When AgGaHg2S4 in I-42m is calculated with r2SCAN meta-GGA, the rms vibrational amplitude of sulfur in the c direction at 298 K is 0.130 Å and the u_rms,⊥c(S, 298 K) is 0.129 Å.

When CdCs2O6Se2 in R-3m is calculated with r2SCAN meta-GGA, the rms vibrational amplitude of cesium in the c direction at 298 K is 0.130 Å, the u_rms,⊥c(Cs, 298 K) is 0.133 Å, the rms vibrational amplitude of cadmium in the c direction at 298 K is 0.119 Å, the u_rms,⊥c(Cd, 298 K) is 0.095 Å, the rms vibrational amplitude of selenium in the c direction at 298 K is 0.109 Å and the u_rms,⊥c(Se, 298 K) is 0.101 Å.

When F3KOTe in P4_2/n is calculated with r2SCAN meta-GGA, the rms vibrational amplitude of fluorine in the c direction at 298 K is 0.183 Å and the u_rms,⊥c(F, 298 K) is 0.170 Å.

We ran r2SCAN meta-GGA on ZrFe4Al8 in I4/mmm and found that its rms vibrational amplitude of zirconium in the c direction at 298 K is 0.067 Å, its u_rms,⊥c(Zr, 298 K) is 0.073 Å, its rms vibrational amplitude of iron in the c direction at 298 K is 0.060 Å, its u_rms,⊥c(Fe, 298 K) is 0.062 Å, its rms vibrational amplitude of aluminum in the c direction at 298 K is 0.075 Å and its u_rms,⊥c(Al, 298 K) is 0.072 Å.

When BMgO4Y in Pnma is calculated with r2SCAN meta-GGA, the B a-axis RMS displacement at 298 K is 0.072 Å, the root-mean-square displacement of boron atoms along b at 298 K is 0.094 Å, the rms vibrational amplitude of boron in the c direction at 298 K is 0.066 Å, the O a-axis RMS displacement at 298 K is 0.076 Å, the root-mean-square displacement of oxygen atoms along b at 298 K is 0.120 Å and the rms vibrational amplitude of oxygen in the c direction at 298 K is 0.073 Å.

We ran r2SCAN meta-GGA on CrMgN2 in P6_3/mmc and found that its rms vibrational amplitude of magnesium in the c direction at 298 K is 0.060 Å, its u_rms,⊥c(Mg, 298 K) is 0.057 Å, its rms vibrational amplitude of chromium in the c direction at 298 K is 0.044 Å, its u_rms,⊥c(Cr, 298 K) is 0.044 Å, its rms vibrational amplitude of nitrogen in the c direction at 298 K is 0.053 Å and its u_rms,⊥c(N, 298 K) is 0.057 Å.

When GaGd3O6 in Cmc2_1 is calculated with r2SCAN meta-GGA, the Gd a-axis RMS displacement at 298 K is 0.066 Å, the root-mean-square displacement of gadolinium atoms along b at 298 K is 0.067 Å, the rms vibrational amplitude of gadolinium in the c direction at 298 K is 0.065 Å, the Ga a-axis RMS displacement at 298 K is 0.075 Å, the root-mean-square displacement of gallium atoms along b at 298 K is 0.068 Å and the rms vibrational amplitude of gallium in the c direction at 298 K is 0.059 Å.

When KNiGa2(PO4)3·2H2O in C2/c is calculated with r2SCAN+U, the Ga a-axis RMS displacement at 298 K is 0.076 Å, the root-mean-square displacement of gallium atoms along b at 298 K is 0.071 Å, the rms vibrational amplitude of gallium in the c direction at 298 K is 0.072 Å, the H a-axis RMS displacement at 298 K is 0.187 Å, the root-mean-square displacement of hydrogen atoms along b at 298 K is 0.160 Å and the rms vibrational amplitude of hydrogen in the c direction at 298 K is 0.180 Å.

We ran r2SCAN meta-GGA on RbGd2CuS4 in Cmcm and found that its Cu a-axis RMS displacement at 298 K is 0.117 Å, its root-mean-square displacement of copper atoms along b at 298 K is 0.115 Å, its rms vibrational amplitude of copper in the c direction at 298 K is 0.101 Å, its S a-axis RMS displacement at 298 K is 0.086 Å, its root-mean-square displacement of sulfur atoms along b at 298 K is 0.094 Å and its rms vibrational amplitude of sulfur in the c direction at 298 K is 0.097 Å.

When Ba3MoO9Sc2 in P-3m1 is calculated with r2SCAN meta-GGA, the rms vibrational amplitude of oxygen in the c direction at 298 K is 0.089 Å and the u_rms,⊥c(O, 298 K) is 0.088 Å.

When CuS4SbSn in Imma is calculated with r2SCAN meta-GGA, the Sb a-axis RMS displacement at 298 K is 0.100 Å, the root-mean-square displacement of antimony atoms along b at 298 K is 0.140 Å, the rms vibrational amplitude of antimony in the c direction at 298 K is 0.110 Å, the S a-axis RMS displacement at 298 K is 0.105 Å, the root-mean-square displacement of sulfur atoms along b at 298 K is 0.100 Å and the rms vibrational amplitude of sulfur in the c direction at 298 K is 0.106 Å.

We ran r2SCAN meta-GGA on CuMg2O8P2 in P-1 and found that its Cu a-axis RMS displacement at 298 K is 0.067 Å, its root-mean-square displacement of copper atoms along b at 298 K is 0.077 Å, its rms vibrational amplitude of copper in the c direction at 298 K is 0.092 Å, its Mg a-axis RMS displacement at 298 K is 0.088 Å, its root-mean-square displacement of magnesium atoms along b at 298 K is 0.082 Å and its rms vibrational amplitude of magnesium in the c direction at 298 K is 0.076 Å.